amorphous HfO2 between TiN(001) electrodes with 5.2 more O per nm², Ti atom (bonded to 2 O at 1.95 to 2.00 Å and 4 N at 1.98 to 2.42 Å; 0.6 Å outside the electrode's outer plane) in a stack
functional: LAK ΔSCF on r2SCAN geometries
remark: atoms' shifts narrowly missed their lab check; one small model of the interface; the stack has a lower, rebuilt form
Ti 2p3/2 CEBE (zero at E_F, scale calibrated to one measured line): 456.18 eV
Ti 2p CLS vs. mean BE inside the electrode: 1.25 eV

the reaction Ta(NH)Cl3* → TaNCl3* + H* on N-terminated ε-TaN(10-11)
functional: r2SCAN+rVV10//rev-vdW-DF2
remark: this method puts whole depositions too far uphill
reaction energy relative to isolated adsorbed species, without coadsorbate interactions: -1.00 eV

gas-phase dissociation Ti(OEt)3⁺ → Ti(OEt)2 + OEt⁺ (rearranged)
functional: ωB97M-V//ωB97X-D3(BJ)
remark: not checked against measurements
dissociation energy at 0 K: 4.22 eV

the reaction SiHF* → SiF* + H* on Si/Ti-terminated Ti5Si3(0001)
functional: harmonic transition-state theory on r2SCAN+rVV10//rev-vdW-DF2
remark: the same calculation in rev-vdW-DF2 missed its lab check on barriers; run without spin, with rev-vdW-DF2's change with spin added; the program warned about an electronic state; the barrier may be too low, as DFT didn't follow the whole path
lg(k_fwd/s⁻¹) at 200 °C: 4.6
lg(k_fwd/s⁻¹) at 300 °C: 6.0
lg(k_fwd/s⁻¹) at 400 °C: 7.1
log10 of the site-normalized backward rate constant in s⁻¹ at unit coverages, 300 °C: -0.3

Σ3 (110) twist grain boundary in CsCl-type NiAl
functional: r2SCAN meta-GGA
distance from the center of the largest interstitial hole to the nearest nucleus: 1.81 angstrom

Si (elemental silicon), gallium–boron complex (Ga_Si–B_Si), charge -1, spin 1/2, about C3v symmetry, nucleus: Si with 4 Si at 2.36 to 2.37 Å, 5.77 Å from the atom with the most spin, mean of 3 alike
functional: r2SCAN on HSE06 geometries
remark: probably depends on the cell's size; the isotropic part lacks core polarization
isotropic hyperfine constant a(²⁹Si): -3.36 MHz
²⁹Si anisotropic hyperfine parameter b (with A∥ = a + 2b): -1.35 MHz

bixbyite indium sesquioxide in Ia-3, vacancy–carbon complex (v_O–C_O), in the lowest-energy configuration along its migration path
functional: HSE06 hybrid DFT
remark: depends on the cell's size; a rival form or path lies close; not checked against measurements
lowest eigenvalue of the elastic dipole tensor in charge state 0 (positive for lattice expansion): 6.2 eV
median of the three elastic dipole tensor eigenvalues for the defect with charge 0 (positive when the crystal tends to expand): 10.3 eV
largest principal value of the elastic dipole tensor in charge state 0 (positive for lattice expansion): 12.1 eV

step in which adsorbed N2H4 and adsorbed O react to give adsorbed NH2NH and adsorbed OH on Ru(10-15)
functional: rev-vdW-DF2
remark: not checked against measurements
reaction energy relative to isolated adsorbed species, without coadsorbate interactions: -0.16 eV